Q: What does r²SCAN + one-dimensional multiphonon theory with HSE06 coupling give for the H–C complex (Hᵢ–C_O) in baddeleyite-type hafnia (on the O site with 4 Hf neighbours at a mean 2.20 Å, net spin 1 μB at charge -2 and 0 μB at charge -3) (remark: one charge is never the lowest (negative U); the pair isn't bound at some charges; such values missed their lab check badly, and real capture can be far faster)?
A: The electron capture cross section by direct multiphonon emission at room temperature for the defect in charge state -2 is 5.2e-23 cm².

Task: estimate the r²SCAN ΔSCF result for a Ga atom (with a share of the trapped electrons; neighbours O at 1.92, 1.93, 1.93 and 1.98 Å; nearest metal Ga at 2.78 Å; 1.87 Å from the defect) at an O vacancy (charge 0; the missing O was bonded to 1 In, 1 Ga and 2 Zn; nearest metals Zn at 1.8 Å, Ga at 1.9 Å, In at 2.0 Å, Zn at 2.5 Å and Zn at 3.7 Å) in amorphous InGaZnO₄ cooled from the melt at 270 K/ps (remark: not checked against measurements; a learned potential made the glass).
Answer: ΔE_B(Ga 2p) with respect to the pristine-film Ga average -0.37 eV

Task: estimate the PBEsol (partly with r²SCAN force constants) + T-matrix and Boltzmann transport result for Ga on Si's site in beta-Si3N4 [P63/m] (charge -1, no free-carrier scattering, averaged over directions) (remark: the same calculation in r2SCAN missed its lab check on dopants that give free carriers; the defect's scattering is probably a little low; this method makes the pure crystal's conductivity far too high).
Answer: κ_ph (T = 300 K, n_def = 1 × 10¹⁷ cm⁻³) 163 W/(m K), κ_ph (T = 300 K, n_def = 1 × 10¹⁸ cm⁻³) 160 W/(m K), lattice thermal conductivity κ_l (300 K, 1e19 defects/cm³) 138 W/(m K), lattice thermal conductivity at room temperature for a defect concentration of 1 × 10²⁰ cm⁻³ 78.2 W/(m K) and lattice thermal conductivity (LTC) with 1 × 10^21 defects/cm^3 at room temperature 31.6 W/(m K)

Task: estimate the transition-state theory on RPBE//r²SCAN+rVV10 result for the ligand transfer F* + AlCl(CH3)2 → CH3* + AlFCl(CH3), which hands CH3 to a top Si atom (originally bonded to 3 O and 1 F) on amorphous SiO2 with 4.1 F per nm² (1.45 nm² cell) (remark: r2SCAN+rVV10 missed its lab check on barriers; a higher saddle may lie on the way; one patch of a glass that a learned potential made).
Answer: log10(rate/s⁻¹) per free site, from the gas at 1 Torr and 150 °C -17.4, log10(rate/s⁻¹) per free site, from the gas at 1 Torr and 250 °C -14.2 and log10(rate/s⁻¹) per free site, from the gas at 1 Torr and 350 °C -12.1